Computed values

We ran r2SCAN on Ru at the symmetric Σ11 (113)[1-10] tilt GB in face-centered cubic Rh (replacing Rh, 1.19 solute atoms per nm²) (remark: the solute's site lies off the boundary plane) and found that its shortest Ru–Rh interatomic distance is 2.62 Å, its ruthenium solute charge by Bader partitioning is 0.24 e and its solute-induced expansion normal to the boundary (relative to the clean boundary) is 0.00 Å.